DFT results

an interstitial H atom near the interface of a Si3N4 layer on Si(001) (1.3 Å inside a-Si3N4 from interface 2, coordinated by 1 N (q = +1) or 1 Si (q = -1)) was studied in HISS (remark: one site in one model; one charge is only metastable; a lower state of another sort isn't counted; the defect moves or rebonds away from this site; its depth differs with its charge; the same calculation in HSE06 missed its lab check), where its transition level above valence band of Si (0/-1) equals -0.11 eV.
oxygen vacancy (V_O) in the vicinity of the HfO2/Si(001) interface (depth 5.3 Å in a-HfO2 from interface 1, top Si(001) face/HfO2, site bound to 3 Hf) was studied in HISS (remark: one site in one model; one charge is only metastable; the glass itself may hold the carrier; the defect moves or rebonds away from this site; not converged with the cell's size; a lower structure may be missing; the same calculation in HSE06 missed its lab check), where its transition level above valence band of Si (+2/0) equals 2.32 eV.
Within TASK, a regular Si-Si bond with added 2 H near the interface of SiO2 on Si(001) (at a depth of 0.2 Å in amorphous SiO2 from interface 2) (remark: one site in one model; one charge is only metastable; the passivant doesn't stay bonded at the defect; the same calculation in HSE06 missed its lab check) is found to have a transition level above valence band of Si (+2/0) of -1.26 eV.
a Si dangling bond back-bonded to two Si atoms and one O atom near the interface of a Si(001)/SiO2/La-doped HfO2 stack (0.4 Å from the bottom SiO2/Si(001) interface (interface 4), on the Si side) was studied in HISS (remark: one site in one model; the same calculation in HSE06 failed its lab check), where its transition level above valence band of Si (+1/0) equals 0.38 eV.
an O vacancy near the interface of a Hf0.5Zr0.5O2 and SiO2 bilayer on Si(001), Hf0.5Zr0.5O2 outermost (0.1 Å into the amorphous Hf0.5Zr0.5O2 from interface 3, the second interface of SiO2 with Hf0.5Zr0.5O2, at a site bonded to 1 Si + 1 Zr) was studied in HISS (remark: one site in one model; one charge is only metastable; the same calculation in HSE06 missed its lab check), where its transition level above valence band of Si (+1/0) equals -0.86 eV.
A Si dangling bond (backed by three Si, a model of the Pb1 centre) near the interface of Si4O5N2 on (001) silicon (1.1 Å deep in Si, measured from interface 2) was studied in DFT-HSE06 (remark: one site in one model; this method failed its lab check), where its transition level above valence band of Si (+1/0) equals 0.13 eV, its transition level below conduction band of Si (+1/0) equals 1.00 eV, its transition level above valence band of amorphous Si4O5N2 (+1/0) equals 2.34 eV, its transition level below conduction band of amorphous Si4O5N2 (+1/0) equals 3.67 eV, its transition level above valence band of Si (0/-1) equals 1.13 eV and its transition level below conduction band of Si (0/-1) equals 0.00 eV.
Within DFT-r2SCAN, three-coordinated Si defect (2 × Si, 1 × O neighbors) near the interface of Si(001) with Al2O3 (0.6 Å from the bottom Al2O3/Si(001) interface (interface 2), on the Si side) (remark: one site in one model; the same calculation in HSE06 failed its lab check) is found to have a transition level above valence band of Si (+1/0) of 0.00 eV and a transition level above valence band of Si (0/-1) of 0.28 eV.